rock-salt neptunium nitride
functional: PET-OMat-S (machine-learned potential)
speed of sound (longitudinal, polycrystalline): 3.884 km/s
transverse wave speed cT in a polycrystalline solid: 2.085 km/s
Debye temperature from elastic constants: 285.7 K

In3GaP4 (space group R-3m), at 6 GPa
functional: PET-MAD-S 1.6 (machine-learned potential)
cell volume per atom: 18 Å³ per atom